TiO(SO4) in Pnma, (100) face, top layer O, then S, from the bulk band edges by r²SCAN => ionization energy 8.93 eV
BiB2O4F in P32, (0001) face, top layer F, then O, from the bulk band edges by HSE06 => ionization energy 7.88 eV
TmVO4 (thulium vanadium oxide) in I41/amd, (100) face, top layer O, then TmVO2, from the bulk band edges by r²SCAN (remark: 4f levels left out) => ionization energy 8.07 eV
SnRuTe in P21/c, (100) surface, ending in Te over Ru, from the bulk band edges by HSE06 => ionization energy 5.09 eV
Gd4Mo4O11 (gadolinium molybdenum oxide) in Pbam, (110) face, top layer 2 Mo, then Mo2O2, from the bulk band edges by r²SCAN+U => ionization energy 4.61 eV
LiTa3O8 (lithium tantalum oxide) in C2/c, (22-1) face, top layer O, then O, 2 O, O, O and LiTa3, from the bulk band edges by HSE06 => ionization energy 8.79 eV
cubic double perovskite Ba2CaMoO6, (100) face, top layer CaMoO4, then O, from the bulk band edges by HSE06 => ionization energy 6.33 eV
spinel Ni2GeO4, (311) face, top layer half a layer of Ni, then 4 O, from the bulk band edges by HSE06 => ionization energy 7.32 eV
Dy2Co(SO4)2(TeO3)2 in P-1, (001) face, top layer Dy, then O, from the bulk band edges by r²SCAN+U (remark: 4f levels left out) => ionization energy 7.00 eV
YNb3S6 (yttrium niobium sulfide) in P63/mcm, (10-10) face, top layer NbS2, then YNbS2, from the bulk band edges by r²SCAN => ionization energy 4.26 eV
GeSe2 in Ibam, (100) face, top layer Se, then Ge, from the bulk band edges by r²SCAN+rVV10 => ionization energy 6.00 eV
Mg6GeO8 in Fm-3m, (100) surface, ending in O over Mg4O2, from the bulk band edges by r²SCAN => ionization energy 5.99 eV
ZnSbAsO6 in P-31c, (10-13) surface, ending in half a plane of O over O, As, O, Zn, O, As, O, 2 O and SbO2, from the bulk band edges by r²SCAN => ionization energy 8.62 eV
NaMnF4 (sodium manganese fluoride) in P21/c, (001) face, top layer F, then F and NaMn, from the bulk band edges by HSE06 => ionization energy 8.24 eV
BaPdS2 (barium palladium sulfide) in Cmcm, (010) face, top layer Ba, then 2 S, from the bulk band edges by HSE06 => ionization energy 4.08 eV
Rb3Au3Sb2 (rubidium gold antimonide) in R-3m, (01-12) face, top layer half a layer of RbAu, then Rb, from the bulk band edges by HSE06 => ionization energy 2.92 eV
Sr2YSbO6 in R-3, (01-12) face, top layer 2 O, then YSb, from the bulk band edges by HSE06 => ionization energy 6.36 eV
chalcopyrite BeSiN2 in I-42d, (101) surface, ending in half a plane of N over Be, N and Si, from the bulk band edges by HSE06 => ionization energy 8.75 eV
C10H13O11Pr in P-1, (100) face, top layer H (out of CH2O2), then H (out of 3 H), 2 O, half a layer of O, 2 H (out of 3 H), H, CHO2 (out of CH2O2) and O, from the bulk band edges by HSE06 (remark: 4f levels left out) => ionization energy 7.50 eV
La2HfO5 (lanthanum hafnium oxide) in Pnma, (001) face, top layer O, then La, from the bulk band edges by HSE06 => ionization energy 6.06 eV
Hf2Pd2InSb (hafnium palladium indium antimonide) in I-42d, (001) face, top layer half a layer of Pd, then Hf2InSb, from the bulk band edges by HSE06 => ionization energy 4.34 eV
Li2SeO4·H2O in P21, (20-1) face, top layer 2 H (out of O2H2), then O (out of O2H2), O, LiO, LiSe, H2O (out of O2H2), 2 O, 2 O (out of O2H2) and LiSe, from the bulk band edges by r²SCAN => ionization energy 7.62 eV
YP5 (yttrium phosphide) in P21/m, (10-1) face, top layer 2 P, then YP2, from the bulk band edges by r²SCAN => ionization energy 5.64 eV
La2BiCuS5 (lanthanum bismuth copper sulfide) in Pnma, (100) face, top layer S, then Bi, from the bulk band edges by HSE06 => ionization energy 5.49 eV